Simulation summary

When an In atom (bonded to 5 O and 1 H; to 6 O without the defect; 2.17 Å from the defect) at an O vacancy holding two H (charge +2; as one H on metal and a hydroxyl; the missing O was bonded to 2 In and 1 Ga; nearest metals Ga at 1.9 Å, In at 2.2 Å, In at 2.2 Å, In at 3.4 Å and In at 3.7 Å) in In-Ga-O in the amorphous phase (In:Ga at. ratio 2:1) is calculated with r²SCAN (remark: not checked against measurements; a learned potential made the glass; without the cell's charged background, about 0.2 eV higher per unit of positive charge; with the core hole its sign may differ), the initial-state contribution to the In 1s binding energy shift from the average over In atoms in the defect-free film is 0.09 eV and the ΔE_B(In 1s, initial state) with respect to the same site in the defect-free cell is 0.46 eV.
We ran r²SCAN on an In atom (bonded to 6 O; to 5 O without the defect; 2.67 Å from the defect) at interstitial H (charge +1; as a hydroxyl; nearest metals Ga at 2.5 Å, In at 2.7 Å, In at 2.7 Å, Ga at 2.8 Å and In at 3.1 Å) in amorphous In-Ga oxide (In:Ga = 1:1) (remark: not checked against measurements; a learned potential made the glass; without the cell's charged background, about 0.2 eV higher per unit of positive charge; with the core hole its sign may differ) and found that its initial-state contribution to the In 1s binding energy shift from the average over In atoms in the defect-free film is 0.41 eV and its ΔE_B(In 1s, initial state) with respect to the same site in the defect-free cell is 0.00 eV.
When an In atom (neighbours O at 2.10, 2.11, 2.16, 2.25 and 2.31 Å; H at 2.02 Å; nearest metal In at 3.23 Å; 2.02 Å from the defect) at an O vacancy holding one H (charge +1; as H on metal; the missing O was bonded to 4 In; nearest metals In at 2.1 Å, In at 2.2 Å, In at 2.2 Å, In at 2.4 Å and In at 3.8 Å) in In-Zn-O in the amorphous phase (In:Zn at. ratio 5:1) is calculated with r²SCAN (remark: not checked against measurements; a learned potential made the glass; includes a lasting rearrangement of the glass; without the cell's charged background, about 0.2 eV higher per unit of positive charge; with the core hole its sign may differ), the initial-state contribution to the In 1s binding energy shift from the average over In atoms in the defect-free film is 0.13 eV and the ΔE_B(In 1s, initial state) with respect to the same site in the defect-free cell is 0.25 eV.
When an In atom (bonded to 5 O; to 6 O without the defect; 2.62 Å from the defect) at an O vacancy (charge 0; the missing O was bonded to 1 In and 2 Ga; nearest metals Ga at 1.7 Å, Ga at 1.8 Å, In at 2.6 Å, In at 3.2 Å and Zn at 3.5 Å) in amorphous In-Ga-Zn oxide (In:Ga:Zn = 2:3:1) is calculated with r²SCAN (remark: not checked against measurements; a learned potential made the glass; with the core hole its sign may differ), the initial-state contribution to the In 1s binding energy shift from the average over In atoms in the defect-free film is 0.35 eV and the ΔE_B(In 1s, initial state) with respect to the same site in the defect-free cell is 0.21 eV.
We ran r²SCAN on an In atom (bonded to 6 O; to 5 O without the defect; 2.68 Å from the defect) at interstitial H (charge -1; as a hydroxyl; nearest metals In at 2.6 Å, In at 2.7 Å, In at 2.7 Å, In at 2.9 Å and In at 2.9 Å) in glassy In2O3 (remark: not checked against measurements; a learned potential made the glass; metals trap two of the electrons, and in HSE06 such forms are almost never as stable as charge +1; includes a lasting rearrangement of the glass; without the cell's charged background, about 0.2 eV higher per unit of positive charge; with the core hole its sign may differ) and found that its initial-state contribution to the In 1s binding energy shift from the average over In atoms in the defect-free film is -0.51 eV and its ΔE_B(In 1s, initial state) with respect to the same site in the defect-free cell is -0.23 eV.
When an In atom (bonded to 5 O; 3.58 Å from the defect) at interstitial H (charge -1; as H on metal; nearest metals Zn at 1.6 Å, Ga at 1.7 Å, Ga at 3.5 Å, In at 3.5 Å and In at 3.6 Å) in amorphous multicomponent oxide with In, Ga and Zn cations in a mole ratio of 1:1:2 is calculated with r²SCAN (remark: not checked against measurements; a learned potential made the glass; usually not the lowest form at this charge; without the cell's charged background, about 0.2 eV higher per unit of positive charge; with the core hole its sign may differ), the initial-state contribution to the In 1s binding energy shift from the average over In atoms in the defect-free film is 0.28 eV and the ΔE_B(In 1s, initial state) with respect to the same site in the defect-free cell is -0.36 eV.
We ran r²SCAN on an In atom (bonded to 5 O; to 6 O without the defect; 2.12 Å from the defect) at an O vacancy (charge 0; the missing O was bonded to 3 In and 1 Zn; nearest metals In at 1.6 Å, In at 2.1 Å, In at 2.4 Å, Zn at 2.7 Å and In at 3.7 Å) in In-Zn-O in the amorphous phase (In:Zn at. ratio 2:1) (remark: not checked against measurements; a learned potential made the glass; it may ionize in a larger cell; with the core hole its sign may differ) and found that its initial-state contribution to the In 1s binding energy shift from the average over In atoms in the defect-free film is -0.03 eV and its ΔE_B(In 1s, initial state) with respect to the same site in the defect-free cell is 0.38 eV.
We ran r²SCAN on an In atom (bonded to 4 O; to 5 O without the defect; 2.42 Å from the defect) at an O vacancy (charge 0; the missing O was bonded to 3 In and 1 Ga; nearest metals Ga at 1.7 Å, In at 1.9 Å, In at 2.4 Å, In at 2.9 Å and In at 3.5 Å) in amorphous In-Ga-Zn oxide (In:Ga:Zn = 10:1:1) (remark: not checked against measurements; a learned potential made the glass; with the core hole its sign may differ) and found that its initial-state contribution to the In 1s binding energy shift from the average over In atoms in the defect-free film is 0.36 eV and its ΔE_B(In 1s, initial state) with respect to the same site in the defect-free cell is 0.38 eV.
When an In atom (with a share of the trapped electrons; neighbours O at 2.10, 2.10 and 2.14 Å; nearest metal Ga at 2.54 Å; 4.96 Å from the defect) at interstitial H (charge -1; as a hydroxyl; nearest metals Ga at 2.4 Å, Ga at 2.4 Å, Ga at 2.5 Å, In at 2.6 Å and Ga at 3.1 Å) in In-Ga-O in the amorphous phase (In:Ga at. ratio 1:2) is calculated with r²SCAN (remark: not checked against measurements; a learned potential made the glass; metals trap two of the electrons, and in HSE06 such forms are almost never as stable as charge +1; includes a lasting rearrangement of the glass; without the cell's charged background, about 0.2 eV higher per unit of positive charge; with the core hole its sign may differ), the initial-state contribution to the In 1s binding energy shift from the average over In atoms in the defect-free film is 0.10 eV and the ΔE_B(In 1s, initial state) with respect to the same site in the defect-free cell is 0.24 eV.
We ran r²SCAN on an In atom (bonded to 6 O; 2.86 Å from the defect) at interstitial H (charge -1; as a hydroxyl; nearest metals Ga at 2.3 Å, In at 2.3 Å, In at 2.6 Å, In at 2.9 Å and Ga at 2.9 Å) in amorphous multicomponent oxide with In, Ga and Zn cations in a mole ratio of 3:2:1 (remark: not checked against measurements; a learned potential made the glass; it may ionize in a larger cell; metals trap two of the electrons, and in HSE06 such forms are almost never as stable as charge +1; without the cell's charged background, about 0.2 eV higher per unit of positive charge; with the core hole its sign may differ) and found that its initial-state contribution to the In 1s binding energy shift from the average over In atoms in the defect-free film is -0.23 eV and its ΔE_B(In 1s, initial state) with respect to the same site in the defect-free cell is -0.02 eV.
When an In atom (bonded to 5 O; to 6 O without the defect; 3.74 Å from the defect) at interstitial H (charge +1; as a hydroxyl; nearest metals In at 2.5 Å, In at 2.6 Å, Ga at 2.9 Å, In at 3.2 Å and In at 3.5 Å) in reduced-density amorphous InGaZnO4 (ρ = 5.53 g cm⁻³) is calculated with r²SCAN (remark: not checked against measurements; a learned potential made the glass; without the cell's charged background, about 0.2 eV higher per unit of positive charge; with the core hole its sign may differ), the initial-state contribution to the In 1s binding energy shift from the average over In atoms in the defect-free film is 0.40 eV and the ΔE_B(In 1s, initial state) with respect to the same site in the defect-free cell is 0.26 eV.
We ran r²SCAN on an In atom (bonded to 5 O; to 6 O without the defect; 2.45 Å from the defect) at interstitial H (charge +1; as a hydroxyl; nearest metals In at 2.5 Å, Ga at 2.5 Å, Zn at 2.9 Å, In at 2.9 Å and In at 3.1 Å) in amorphous multicomponent oxide with In, Ga and Zn cations in a mole ratio of 5:1:3 (remark: not checked against measurements; a learned potential made the glass; includes a lasting rearrangement of the glass; without the cell's charged background, about 0.2 eV higher per unit of positive charge; with the core hole its sign may differ) and found that its initial-state contribution to the In 1s binding energy shift from the average over In atoms in the defect-free film is 0.37 eV and its ΔE_B(In 1s, initial state) with respect to the same site in the defect-free cell is -0.08 eV.
When an In atom (bonded to 6 O; 3.95 Å from the defect) at interstitial H (charge -1; as H on metal; nearest metals Zn at 1.6 Å, In at 1.9 Å, In at 2.3 Å, Zn at 3.0 Å and Zn at 3.5 Å) in amorphous multicomponent oxide with In, Ga and Zn cations in a mole ratio of 3:1:1 is calculated with r²SCAN (remark: not checked against measurements; a learned potential made the glass; usually not the lowest form at this charge; without the cell's charged background, about 0.2 eV higher per unit of positive charge; with the core hole its sign may differ), the initial-state contribution to the In 1s binding energy shift from the average over In atoms in the defect-free film is -0.23 eV and the ΔE_B(In 1s, initial state) with respect to the same site in the defect-free cell is -0.01 eV.
When an In atom (with a share of the trapped electrons; neighbours O at 2.15, 2.16, 2.21, 2.21 and 2.32 Å; nearest metal In at 2.96 Å; 2.12 Å from the defect) at an O vacancy (charge 0; the missing O was bonded to 4 In; nearest metals In at 1.8 Å, In at 2.1 Å, In at 2.2 Å, In at 2.8 Å and In at 3.5 Å) in amorphous multicomponent oxide with In, Ga and Zn cations in a mole ratio of 4:1:1 is calculated with r²SCAN (remark: not checked against measurements; a learned potential made the glass; includes a lasting rearrangement of the glass; with the core hole its sign may differ), the initial-state contribution to the In 1s binding energy shift from the average over In atoms in the defect-free film is 0.30 eV and the ΔE_B(In 1s, initial state) with respect to the same site in the defect-free cell is 0.09 eV.
When an In atom (bonded to 6 O; 3.17 Å from the defect) at interstitial H (charge +1; as a hydroxyl; nearest metals Zn at 2.5 Å, Zn at 2.5 Å, In at 2.7 Å, In at 3.0 Å and In at 3.0 Å) in In-Zn-O in the amorphous phase (In:Zn at. ratio 1:1) is calculated with r²SCAN (remark: not checked against measurements; a learned potential made the glass; without the cell's charged background, about 0.2 eV higher per unit of positive charge; with the core hole its sign may differ), the initial-state contribution to the In 1s binding energy shift from the average over In atoms in the defect-free film is 0.13 eV and the ΔE_B(In 1s, initial state) with respect to the same site in the defect-free cell is 0.00 eV.
We ran r²SCAN on an In atom (bonded to 5 O; 2.68 Å from the defect) at interstitial H (charge +1; as a hydroxyl; nearest metals In at 2.7 Å, In at 2.7 Å, In at 2.8 Å, In at 2.9 Å and In at 3.0 Å) in In-Ga-O in the amorphous phase (In:Ga at. ratio 3:1) (remark: not checked against measurements; a learned potential made the glass; includes a lasting rearrangement of the glass; without the cell's charged background, about 0.2 eV higher per unit of positive charge; with the core hole its sign may differ) and found that its initial-state contribution to the In 1s binding energy shift from the average over In atoms in the defect-free film is 0.12 eV and its ΔE_B(In 1s, initial state) with respect to the same site in the defect-free cell is 0.17 eV.
We ran r²SCAN on an In atom (bonded to 6 O; 2.75 Å from the defect) at an O vacancy holding two H (charge +2; as one H on metal and a hydroxyl; the missing O was bonded to 1 In and 2 Zn; nearest metals Zn at 1.9 Å, Zn at 2.0 Å, In at 2.1 Å, In at 3.3 Å and Ga at 3.4 Å) in amorphous multicomponent oxide with In, Ga and Zn cations in a mole ratio of 3:1:2 (remark: not checked against measurements; a learned potential made the glass; without the cell's charged background, about 0.2 eV higher per unit of positive charge; with the core hole its sign may differ) and found that its initial-state contribution to the In 1s binding energy shift from the average over In atoms in the defect-free film is -0.05 eV and its ΔE_B(In 1s, initial state) with respect to the same site in the defect-free cell is 0.23 eV.
When an In atom (bonded to 5 O; to 6 O without the defect; 2.58 Å from the defect) at an O vacancy holding one H (charge -1; as H on metal; the missing O was bonded to 1 In, 1 Ga and 2 Zn; nearest metals Zn at 1.6 Å, Ga at 1.7 Å, Zn at 2.0 Å, In at 2.6 Å and Zn at 3.2 Å) in amorphous multicomponent oxide with In, Ga and Zn cations in a mole ratio of 4:2:3 is calculated with r²SCAN (remark: not checked against measurements; a learned potential made the glass; it may ionize in a larger cell; metals trap two of the electrons, and in HSE06 such forms are almost never as stable as charge +1; without the cell's charged background, about 0.2 eV higher per unit of positive charge; with the core hole its sign may differ), the initial-state contribution to the In 1s binding energy shift from the average over In atoms in the defect-free film is 0.04 eV and the ΔE_B(In 1s, initial state) with respect to the same site in the defect-free cell is 0.11 eV.
When an In atom (bonded to 5 O; 3.80 Å from the defect) at an O vacancy (charge +2; the missing O was bonded to 1 In, 2 Ga and 1 Zn; nearest metals In at 2.2 Å, Ga at 2.3 Å, Ga at 2.3 Å, Zn at 2.4 Å and Ga at 3.2 Å) in amorphous multicomponent oxide with In, Ga and Zn cations in a mole ratio of 1:2:1 is calculated with r²SCAN (remark: not checked against measurements; a learned potential made the glass; includes a lasting rearrangement of the glass; without the cell's charged background, about 0.2 eV higher per unit of positive charge; with the core hole its sign may differ), the initial-state contribution to the In 1s binding energy shift from the average over In atoms in the defect-free film is 0.22 eV and the ΔE_B(In 1s, initial state) with respect to the same site in the defect-free cell is 0.14 eV.
We ran r²SCAN on an In atom (bonded to 5 O; 3.74 Å from the defect) at interstitial H (charge +1; as a hydroxyl; nearest metals Zn at 2.2 Å, Zn at 2.4 Å, Zn at 2.4 Å, Zn at 2.5 Å and Zn at 3.2 Å) in amorphous multicomponent oxide with In, Ga and Zn cations in a mole ratio of 2:1:3 (remark: not checked against measurements; a learned potential made the glass; includes a lasting rearrangement of the glass; without the cell's charged background, about 0.2 eV higher per unit of positive charge; with the core hole its sign may differ) and found that its initial-state contribution to the In 1s binding energy shift from the average over In atoms in the defect-free film is -0.13 eV and its ΔE_B(In 1s, initial state) with respect to the same site in the defect-free cell is 0.00 eV.